Calculated properties

formula & functional & remark & result \\
\hline
Pt (001)/KTaO3 (110) interface & r²SCAN+rVV10 & - & vertical distance across the interface 1.89 angstrom \\
Yb on 4H-SiC(000-1) & r²SCAN with HSE06 band edges & this method failed its lab check & barrier height ΦBn 2.17 eV; barrier height ΦBp 0.96 eV \\